Calculated properties

crystal; symmetry; case; theory; remark; result
Sb2Te3; -; primary knock-on tellurium atom, tetradymite structure, bonded to 3 Sb, 140-atom cell at 0 K, at r2SCAN+rVV10's lattice, kicked along [-0.48 1 -0.52 -0.01], 46° from pointing at a bonded neighbour, on a line that passes 0.2 Å from the Te atom 4.3 Å ahead, one trajectory after a recoil of 14.3 eV; r2SCAN molecular dynamics; -; recoil atom kinetic energy after 884.17 fs 0.15 eV
WSe2; -; recoiling Se atom, 2H polytype, bonded to 3 W, 168-atom cell at 0 K, at r2SCAN+rVV10's lattice, kicked about 3° off [11-20], 47° from pointing at a bonded neighbour, on a line that passes 0.2 Å from the Se atom 3.3 Å ahead, one trajectory after a recoil of 29.7 eV; r2SCAN molecular dynamics; -; "recoil atom kinetic energy after 6.63 fs 27.79 eV; recoil atom kinetic energy after 8 fs 26.94 eV; recoil atom kinetic energy after 12.24 fs 23.66 eV; recoil atom kinetic energy after 18.44 fs 17.94 eV; recoil atom kinetic energy after 28.74 fs 5.81 eV; recoil atom kinetic energy after 41.1 fs 4.92 eV"
gallium antimonide GaSb; F-43m, #216; primary knock-on antimony atom, bonded to 4 Ga, 144-atom cell at 0 K, kicked along [0.17 -1 0.01], 48° from pointing at a bonded neighbour, on a line that passes 1.8 Å from the Ga atom 4.8 Å ahead, one trajectory after a recoil of 15.7 eV; r2SCAN molecular dynamics; -; "recoil atom kinetic energy after 862.52 fs 1.17 eV; recoil atom kinetic energy after 1289.81 fs 0.12 eV"
InGaZnO4; -; recoiling O atom, layered, Ga/Zn-ordered structure, axes b < a < c, bonded to 2 Ga and 2 Zn, 182-atom cell at 0 K, kicked about 3° off the line of one of its bonds, towards that neighbour, 3° from pointing at a bonded neighbour, 82° from the c axis, on a line that passes 0.1 Å from the Ga atom 1.9 Å ahead, one trajectory after a recoil of 35.7 eV; r2SCAN molecular dynamics; may be off, as a trajectory didn't conserve energy well; "recoil atom kinetic energy after 2.71 fs 28.06 eV; recoil atom kinetic energy after 3.82 fs 16.27 eV; recoil atom kinetic energy after 5.68 fs 0.30 eV; recoil atom kinetic energy after 8.64 fs 13.91 eV; recoil atom kinetic energy after 12.76 fs 15.83 eV; recoil atom kinetic energy after 18.51 fs 12.61 eV"
gallium nitride GaN; P63mc, #186; primary knock-on nitrogen atom, wurtzite structure, bonded to 4 Ga, 192-atom cell at 0 K, kicked about 3° off the line of one of its bonds, towards that neighbour, 3° from pointing at a bonded neighbour, 71° from the c axis, on a line that passes 0.1 Å from the Ga atom 1.9 Å ahead, one trajectory after a recoil of 29.7 eV; r2SCAN molecular dynamics; -; "recoil atom kinetic energy after 25.94 fs 8.70 eV; recoil atom kinetic energy after 39 fs 1.78 eV; recoil atom kinetic energy after 58.17 fs 1.83 eV; recoil atom kinetic energy after 88.88 fs 0.13 eV; recoil atom kinetic energy after 132.32 fs 0.25 eV; recoil atom kinetic energy after 195.67 fs 0.29 eV"
Si2N2O; -; primary knock-on silicon atom, sinoite structure, axes c < b < a, bonded to 3 N and 1 O, 200-atom cell at 0 K, kicked along [0.4 -1 0.14], 32° from pointing at a bonded neighbour, on a line that passes 0.5 Å from the Si atom 3.0 Å ahead, one trajectory after a recoil of 56.3 eV; r2SCAN molecular dynamics; -; "recoil atom kinetic energy after 3.44 fs 45.07 eV; recoil atom kinetic energy after 5.24 fs 34.70 eV; recoil atom kinetic energy after 7.24 fs 28.68 eV; recoil atom kinetic energy after 11.14 fs 18.07 eV; recoil atom kinetic energy after 17.09 fs 2.65 eV; recoil atom kinetic energy after 24.18 fs 0.33 eV"
ordered In0.5Ga0.5As; -; primary knock-on arsenic atom, CuAu-ordered zinc blende structure, bonded to 2 Ga and 2 In, 144-atom cell at 0 K, kicked along [0.53 -1 -0.79], 57° from pointing at a bonded neighbour, on a line that passes 1.5 Å from the In atom 4.7 Å ahead, one trajectory after a recoil of 11.9 eV; r2SCAN molecular dynamics; -; recoil atom kinetic energy after 675.87 fs 0.13 eV
SiO2; -; recoiling Si atom, α-quartz structure, bonded to 4 O, 180-atom cell at 0 K, kicked along [-0.06 -0.94 1 0.29], 48° from pointing at a bonded neighbour, on a line that passes 1.2 Å from the O atom 1.1 Å ahead, one trajectory after a recoil of 35.7 eV; r2SCAN molecular dynamics; -; recoil atom kinetic energy after 412.98 fs 0.11 eV